With DFT (r2SCAN), we obtain for orthorhombic Pd₄La₃As₄ [Immm, #71] a formation enthalpy of -1.19 eV/atom.
With DFT (r2SCAN), we obtain for monoclinic GdPb₂SbO₆ [C2/m, #12] a formation enthalpy of -2.02 eV/atom.
With r2SCAN+U, we obtain for AcAl2CrO6 [C2/c] a formation enthalpy of -3.25 eV/atom.
With DFT (r2SCAN), we obtain for hexagonal GaAuY [P-6m2, #187] a formation enthalpy of -0.91 eV/atom.
Calculations on hexagonal Pt₃Ti₅O [P6₃/mcm, #193] with DFT (r2SCAN) yield a formation enthalpy of -1.38 eV/atom.
Calculations on rhombohedral PrLi₃Se₃ [R-3, #148] with DFT (r2SCAN) yield a formation enthalpy of -1.69 eV/atom.
With DFT (r2SCAN), we obtain for Li6Pb2O7 [P-1] a formation enthalpy of -1.66 eV/atom.
Calculations on cubic InYLi₂ [Fm-3m, #225] with DFT (r2SCAN) yield a formation enthalpy of -0.39 eV/atom.
With r2SCAN+rVV10, we obtain for C13H13IO4S [P-1] a formation enthalpy of -0.22 eV/atom.
With DFT (r2SCAN), we obtain for hexagonal Zr₄InC₂Bi [P-6m2, #187] a formation enthalpy of -0.79 eV/atom.
With DFT (r2SCAN), we obtain for NbFe6P4 [P-6m2] a formation enthalpy of -0.40 eV/atom.
With r2SCAN+U, we obtain for Mn3OF8 [P-1] a formation enthalpy of -2.56 eV/atom.
With r2SCAN+rVV10, we obtain for monoclinic Cs₆AtBr₅ [C2/m, #12] a formation enthalpy of -1.94 eV/atom.
Calculations on monoclinic Zn₃PAt₃ [Pm, #6] with r2SCAN+rVV10 yield a formation enthalpy of -0.39 eV/atom.
With DFT (r2SCAN), we obtain for monoclinic NpRb₃F₇ [Cm, #8] a formation enthalpy of -3.50 eV/atom.
Calculations on orthorhombic Fe₄U₃Ge₄ [Immm, #71] with DFT (r2SCAN) yield a formation enthalpy of -0.29 eV/atom.
Calculations on triclinic TlNpO₆Te [P1, #1] with DFT (r2SCAN) yield a formation enthalpy of -1.77 eV/atom.
With DFT (r2SCAN), we obtain for tetragonal AlCd₃Pt₄ [P4/mmm, #123] a formation enthalpy of -0.61 eV/atom.
With r2SCAN+rVV10, we obtain for rhombohedral TiU₃K₄S₈ [R-3m, #166] a formation enthalpy of -1.73 eV/atom.
With DFT (r2SCAN), we obtain for monoclinic RePr₃O₈ [P2₁/c, #14] a formation enthalpy of -3.02 eV/atom.
With DFT (r2SCAN), we obtain for monoclinic silver hexafluorogermanate [P2₁/c, #14] a formation enthalpy of -2.05 eV/atom.
Calculations on tetragonal ZnTaZr₂ [P4/mmm, #123] with DFT (r2SCAN) yield a formation enthalpy of -0.06 eV/atom.
With r2SCAN+U+rVV10, we obtain for tetragonal CuCs₃Cl₅ [I422, #97] a formation enthalpy of -1.79 eV/atom.
With DFT (r2SCAN), we obtain for tetragonal Pt₅Pd₂Nb [I4/mmm, #139] a formation enthalpy of -0.42 eV/atom.
Calculations on cubic SnCo₁₀B₃ [Fm-3m, #225] with DFT (r2SCAN) yield a formation enthalpy of -0.04 eV/atom.
With DFT (r2SCAN), we obtain for tetragonal Al₂Hf₃ [P4₂/mnm, #136] a formation enthalpy of -0.38 eV/atom.
Calculations on TlAg2ICl2 [P21/m] with r2SCAN+rVV10 yield a formation enthalpy of -0.70 eV/atom.
Calculations on Sr2PtSn6 [Amm2] with DFT (r2SCAN) yield a formation enthalpy of -0.51 eV/atom.
With DFT (r2SCAN), we obtain for Fe3CuN [Pm-3m] a formation enthalpy of 0.00 eV/atom.
Calculations on rhombohedral Sn₂Pd₃Mg₂ [R3m, #160] with DFT (r2SCAN) yield a formation enthalpy of -0.64 eV/atom.
With r2SCAN+rVV10, we obtain for monoclinic As₂P [C2/m, #12] a formation enthalpy of 0.07 eV/atom.
Calculations on FeTiRuO6 [P-31c] with r2SCAN+U yield a formation enthalpy of -1.98 eV/atom.